{"formula": "Zr5TaSb2", "sg": "C2/c, No. 15", "case": "As substitutional on Sb, 1 in 8", "xc": "DFT-r2SCAN", "density of states N(E) averaged over approximately EF ± 0.4 eV [states/eV per atom]": 0.777}
{"formula": "Y3PSb2", "sg": "I4/mmm", "case": "(110) surface, 11.9 Å film", "xc": "DFT (LDA)", "E_vac − EF [eV]": 4.48}